DFT results

HfCu3Se3S (space group R3m, No. 160) by PET-MAD-S 1.6 (machine-learned potential) -> bulk elastic modulus 32 GPa
Hg7S4Se3 (space group R3m, No. 160) by Stillinger-Weber (force field) -> bulk elastic modulus 61 GPa
MgAgZn2 (space group P4/mmm) by GGA-PBEsol -> bulk elastic modulus 79 GPa
MgCd2S2Te (space group P3m1, No. 156) by SevenNet-l3i5 (machine-learned potential) -> bulk elastic modulus 45 GPa
LiCdIrH6 (space group F-43m, No. 216) by BLYP+D3(BJ)+SOC -> bulk elastic modulus 68 GPa
TaNbW6 (space group P4/mmm) by GGA-PBEsol -> bulk elastic modulus 292 GPa
RuPdAlGa (space group Pmmm, No. 47) by PET-OMAD-S (machine-learned potential) -> bulk elastic modulus 184 GPa
Mo3In (space group Pm-3n, No. 223) by PET-OMat-S (machine-learned potential) -> bulk elastic modulus 201 GPa
AuIrS2 (space group R-3m, No. 166) by GGA-PBEsol -> bulk elastic modulus 134 GPa
Tl2AsPF8 (space group C2, No. 5) by GGA-PBEsol -> bulk elastic modulus 15 GPa
TaVSn (space group Imma, No. 74) by MACE-MPA-0 (machine-learned potential) -> bulk elastic modulus 178 GPa
RhPt2Al4 (space group R-3m, No. 166) by GGA-PBEsol -> bulk elastic modulus 175 GPa
InGa3AlP5 (space group Cm) by GGA-PBEsol -> bulk elastic modulus 81 GPa
ordered Ba0.5Sr0.5Ga2 (space group F-43m, No. 216) by MACE-MPA-0 (machine-learned potential) -> bulk elastic modulus 34 GPa
BaLaO2Cl (space group P4mm, No. 99) by GGA-PBEsol -> bulk elastic modulus 42 GPa
AgCaAsS4 (space group I-4, No. 82) by MACE-MPA-0 (machine-learned potential) -> bulk elastic modulus 21 GPa